{"formula": "tetragonal WPd₅Cu₄", "sg": "P4/mmm", "case": "(110) face, 3.9 Å thick film", "xc": "SG4", "density of states within about 0.2 eV of the Fermi level [states/eV per atom]": 0.789}
{"formula": "tetragonal HfFeGe", "sg": "I4/mmm", "case": "(100) face, 3.7 Å thick film", "xc": "DFT (PBEsol)", "density of states within about 0.2 eV of the Fermi level [states/eV per atom]": 1.049, "spin polarisation near the Fermi level [%]": -9.65, "largest spin moment on one atom [μB]": 1.530}
{"formula": "tetragonal UBiTe", "sg": "P4/nmm", "xc": "PBEsol+D4", "density of states within about 0.2 eV of the Fermi level [states/eV per atom]": 2.542, "spin polarisation near the Fermi level [%]": 89.58, "largest spin moment on one atom [μB]": 2.428}
{"formula": "tetragonal Co₂Ni₃", "sg": "I4/mmm", "case": "(110) face, 3.4 Å thick film", "xc": "HSEsol", "remark": "doubtful: the run may have ended in a false, metastable or unconverged electronic or spin state", "density of states within about 0.2 eV of the Fermi level [states/eV per atom]": 0.258, "spin polarisation near the Fermi level [%]": 8.13, "largest spin moment on one atom [μB]": 2.202}